{"formula": "Mg substituting for Al at the coincidence interface of Al-terminated θ-CuAl2(001) with two sheets of graphene", "case": "substituting on the most compressed Al site, one solute atom per 1.08 nm², matched at 3:20 surface cells, rotated by 15°, graphene strained by 3.5% and -0.4%", "xc": "r2SCAN+rVV10", "remark": "not checked against measurements; an idealized interface, with no sites tried inside the graphene", "energy change on moving the solute from a substitutional site in bulk CuAl₂ to the segregation site [eV]": 0.12}
{"formula": "substitutional Zr on Al sites at the (101)[010] symmetric tilt grain boundary of θ-phase CuAl₂", "case": "substituting for Al 2.5 Å from the boundary plane, one solute atom per 0.92 nm²", "xc": "r²SCAN", "remark": "not checked against measurements; a lower structure of the clean boundary exists", "energy change on moving the solute from a substitutional site in bulk CuAl₂ to the segregation site [eV]": -0.07}
{"formula": "Al substituting for Cu at the coincidence interface of Al-terminated θ-CuAl2(001) with N-terminated WC-type TaN(0001)", "case": "one antisite atom per 1.08 nm², matched at 3:15 surface cells, rotated by 15°, TaN strained by 0.1% and -3.7%", "xc": "GGA-PBEsol", "remark": "not checked against measurements; an idealized interface, with no sites tried inside the TaN", "E_seg,min (from a substitutional site in bulk CuAl₂, negative if bound) [eV]": -0.74}